DFT results

r²SCAN+rVV10 gives Pr(HPO3)(H2PO2)·2H2O (P212121) a second-order elastic constant C$_{11}$ of 47.5 GPa, a second-order elastic constant C$_{12}$ of 4.4 GPa, a second-order elastic constant C$_{13}$ of 9.3 GPa, a second-order elastic constant C$_{22}$ of 107 GPa, a second-order elastic constant C$_{23}$ of 0.2 GPa and a second-order elastic constant C$_{33}$ of 32.0 GPa.

r²SCAN predicts that orthorhombic CuTaVS$_4$ (Imma) has a second-order elastic constant C$_{44}$ of 40.6 GPa, a second-order elastic constant C$_{55}$ of 43.6 GPa and a second-order elastic constant C$_{66}$ of 35.1 GPa.

r²SCAN gives orthorhombic Ti$_3$Nb$_2$Al$_3$ (Immm) a second-order elastic constant C$_{44}$ of 94.6 GPa, a second-order elastic constant C$_{55}$ of 84.4 GPa and a second-order elastic constant C$_{66}$ of 124 GPa.

r²SCAN predicts that monoclinic Zn$_2$SiF$_8$ (C2/m) has a second-order elastic constant C$_{11}$ of 160 GPa, a second-order elastic constant C$_{12}$ of 39.1 GPa, a second-order elastic constant C$_{13}$ of 64.2 GPa, a second-order elastic constant C$_{22}$ of 210 GPa, a second-order elastic constant C$_{23}$ of 32.7 GPa and a second-order elastic constant C$_{33}$ of 148 GPa.

r²SCAN predicts that orthorhombic Sc$_3$GaS$_2$ (Immm) has a second-order elastic constant C$_{44}$ of 47.0 GPa, a second-order elastic constant C$_{55}$ of 94.0 GPa and a second-order elastic constant C$_{66}$ of 43.5 GPa.

r²SCAN gives monoclinic Ag$_5$AsS$_5$ (C2/m) a second-order elastic constant C$_{11}$ of 71.6 GPa, a second-order elastic constant C$_{12}$ of 36.7 GPa, a second-order elastic constant C$_{13}$ of 36.7 GPa, a second-order elastic constant C$_{22}$ of 149 GPa, a second-order elastic constant C$_{23}$ of 40.8 GPa and a second-order elastic constant C$_{33}$ of 92.3 GPa.

r²SCAN+rVV10 gives tetragonal AgCu$_2$TeSe$_4$ (I$\bar{4}$2m) (remark: elastically unstable) a second-order elastic constant C$_{11}$ of 65.7 GPa, a second-order elastic constant C$_{12}$ of 56.3 GPa, a second-order elastic constant C$_{13}$ of 55.6 GPa, a second-order elastic constant C$_{33}$ of 75.3 GPa, a second-order elastic constant C$_{44}$ of -2.6 GPa and a second-order elastic constant C$_{66}$ of 20.0 GPa.

r²SCAN gives orthorhombic La$_2$NiPtSi$_4$ (Amm2) a second-order elastic constant C$_{11}$ of 176 GPa, a second-order elastic constant C$_{12}$ of 73.1 GPa, a second-order elastic constant C$_{13}$ of 84.0 GPa, a second-order elastic constant C$_{22}$ of 179 GPa, a second-order elastic constant C$_{23}$ of 77.3 GPa and a second-order elastic constant C$_{33}$ of 199 GPa.